Simulation summary

With HSE06 on r2SCAN geometries, we obtain for an O atom (bonded to 3 In and 1 Ga; 3.03 Å from the defect) at interstitial H (charge -1; as a hydroxyl; nearest metals Zn at 2.3 Å, In at 2.5 Å, In at 2.6 Å, In at 3.0 Å and Ga at 3.5 Å) in low-density a-InGaZnO<sub>4</sub> (ρ = 5.53 g/cm³) (remark: such values missed their lab check; a learned potential made the glass; metals trap two of the electrons, and in HSE06 such forms are almost never as stable as charge +1; includes a lasting rearrangement of the glass) a quadrupole coupling C_Q of ¹⁷O of -2.91 MHz.

With HSE06 on r2SCAN geometries, we obtain for an O atom (bonded to 3 Ga; 3.26 Å from the defect) at interstitial H (charge -1; as H on metal; nearest metals Zn at 1.6 Å, In at 2.2 Å, Ga at 2.2 Å, Ga at 3.3 Å and Zn at 3.6 Å) in amorphous In-Ga-Zn oxide (In:Ga:Zn = 1:2:1) (remark: such values missed their lab check; a learned potential made the glass; usually not the lowest form at this charge; includes a lasting rearrangement of the glass) a quadrupole coupling C_Q of ¹⁷O of 4.52 MHz.

Calculations on an O atom (bonded to 1 Ga and 3 Zn at 1.90 to 2.08 Å) in amorphous In-Ga-Zn oxide (In:Ga:Zn = 2:1:2) (defect-free, quenched sample 1) with DFT-r2SCAN (remark: such values missed their lab check; a learned potential made the glass) yield a quadrupole coupling C_Q of ¹⁷O of -2.51 MHz and a field-gradient asymmetry η of 0.87.

Calculations on an O atom (bonded to 4 In; 2.47 Å from the defect) at an O vacancy (charge +2; the missing O was bonded to 3 In and 1 Zn; nearest metals In at 2.5 Å, In at 2.5 Å, In at 2.6 Å, Zn at 2.7 Å and In at 3.3 Å) in amorphous indium gallium zinc oxide with an atomic ratio of In:Ga:Zn = 10:1:1 with LAK on r2SCAN geometries (remark: such values missed their lab check; a learned potential made the glass) yield a quadrupole coupling C_Q of ¹⁷O of 2.57 MHz.

With HSE06 on r2SCAN geometries, we obtain for an O atom (bonded to 3 In and 1 Zn at 1.87 to 2.27 Å) in amorphous In-Ga-Zn oxide (In:Ga:Zn = 4:2:3) (defect-free, quenched sample 1) (remark: such values missed their lab check; a learned potential made the glass) a quadrupole coupling C_Q of ¹⁷O of 1.44 MHz.

Calculations on an O atom (bonded to 1 Ga and 2 Zn; to 1 In, 1 Ga and 2 Zn without the defect; 2.49 Å from the defect) at an O vacancy (charge 0; the missing O was bonded to 1 In, 1 Ga and 2 Zn; nearest metals In at 1.5 Å, Zn at 2.2 Å, Zn at 2.3 Å, Ga at 2.7 Å and Zn at 3.5 Å) in amorphous In-Ga-Zn oxide (In:Ga:Zn = 1:1:2) with HSE06 on r2SCAN geometries (remark: such values missed their lab check; a learned potential made the glass) yield a quadrupole coupling C_Q of ¹⁷O of 4.97 MHz.

Calculations on an O atom (bonded to 1 In and 3 Zn; 3.64 Å from the defect) at interstitial H (charge -1; as H on metal; nearest metals Zn at 1.7 Å, Zn at 1.7 Å, Zn at 1.8 Å, In at 2.9 Å and Zn at 3.3 Å) in amorphous indium gallium zinc oxide with an atomic ratio of In:Ga:Zn = 5:1:6 with HSE06 on r2SCAN geometries (remark: such values missed their lab check; a learned potential made the glass; usually not the lowest form at this charge; includes a lasting rearrangement of the glass) yield a quadrupole coupling C_Q of ¹⁷O of 2.50 MHz.

With DFT-r2SCAN, we obtain for an O atom (bonded to 2 In and 1 Ga; 2.56 Å from the defect) at interstitial H (charge +1; as a hydroxyl; nearest metals In at 2.7 Å, In at 2.7 Å, In at 2.8 Å, In at 3.2 Å and Ga at 3.4 Å) in amorphous indium gallium zinc oxide with an atomic ratio of In:Ga:Zn = 2:1:1 (remark: such values missed their lab check; a learned potential made the glass) a quadrupole coupling C_Q of ¹⁷O of 5.05 MHz and a field-gradient asymmetry η of 0.37.

Calculations on an O atom (bonded to 3 In and 1 Ga at 1.86 to 2.53 Å) in amorphous In-Ga-O with In:Ga = 3:1 (defect-free, quenched sample 4) with HSE06 on r2SCAN geometries (remark: such values missed their lab check; a learned potential made the glass) yield a quadrupole coupling C_Q of ¹⁷O of 2.00 MHz.

With DFT-r2SCAN, we obtain for an O atom (bonded to 2 In, 1 Ga and 1 Zn; 3.94 Å from the defect) at interstitial H (charge -1; as a hydroxyl; nearest metals In at 2.7 Å, In at 2.7 Å, In at 3.0 Å, In at 3.3 Å and In at 3.5 Å) in amorphous indium gallium zinc oxide with an atomic ratio of In:Ga:Zn = 3:1:1 (remark: such values missed their lab check; a learned potential made the glass; it may ionize in a larger cell; metals trap two of the electrons, and in HSE06 such forms are almost never as stable as charge +1) a quadrupole coupling C_Q of ¹⁷O of 2.34 MHz and a field-gradient asymmetry η of 0.44.

With LAK on r2SCAN geometries, we obtain for an O atom (bonded to 1 In, 1 Ga and 1 Zn; 2.09 Å from the defect) at interstitial H (charge -1; as a hydroxyl; nearest metals Ga at 2.7 Å, Zn at 2.7 Å, In at 2.9 Å, In at 2.9 Å and In at 3.1 Å) in amorphous indium gallium zinc oxide with an atomic ratio of In:Ga:Zn = 2:2:1 (remark: such values missed their lab check; a learned potential made the glass; metals trap two of the electrons, and in HSE06 such forms are almost never as stable as charge +1) a quadrupole coupling C_Q of ¹⁷O of 4.40 MHz.

Calculations on an O atom (bonded to 1 In and 3 Ga; 3.44 Å from the defect) at interstitial H (charge -1; as H on metal; nearest metals In at 1.9 Å, In at 2.0 Å, Ga at 2.6 Å, In at 2.9 Å and Ga at 3.4 Å) in amorphous In-Ga-O with In:Ga = 1:1 with LAK on r2SCAN geometries (remark: such values missed their lab check; a learned potential made the glass; usually not the lowest form at this charge; includes a lasting rearrangement of the glass) yield a quadrupole coupling C_Q of ¹⁷O of -2.00 MHz.

With HSE06 on r2SCAN geometries, we obtain for an O atom (bonded to 3 In and 1 Zn; to 3 In without the defect; 2.53 Å from the defect) at interstitial H (charge -1; as H on metal; nearest metals In at 2.0 Å, In at 2.1 Å, In at 2.3 Å, Zn at 2.8 Å and Ga at 3.4 Å) in amorphous indium gallium zinc oxide with an atomic ratio of In:Ga:Zn = 5:1:3 (remark: such values missed their lab check; a learned potential made the glass; usually not the lowest form at this charge; the sign means little, as η is near 1) a quadrupole coupling C_Q of ¹⁷O of 3.56 MHz.

Calculations on an O atom (bonded to 3 Ga at 1.86 to 1.90 Å) in amorphous In-Ga-O with In:Ga = 1:5 (defect-free, quenched sample 2) with HSE06 on r2SCAN geometries (remark: such values missed their lab check; a learned potential made the glass) yield a quadrupole coupling C_Q of ¹⁷O of 4.91 MHz.

With LAK on r2SCAN geometries, we obtain for an O atom (bonded to 1 In, 1 Ga and 1 Zn; 3.98 Å from the defect) at an O vacancy (charge 0; the missing O was bonded to 2 In and 2 Zn; nearest metals In at 1.8 Å, In at 2.2 Å, Zn at 2.4 Å, Zn at 3.0 Å and Zn at 3.4 Å) in amorphous indium gallium zinc oxide with an atomic ratio of In:Ga:Zn = 1:1:4 (remark: such values missed their lab check; a learned potential made the glass; it may ionize in a larger cell) a quadrupole coupling C_Q of ¹⁷O of 4.68 MHz.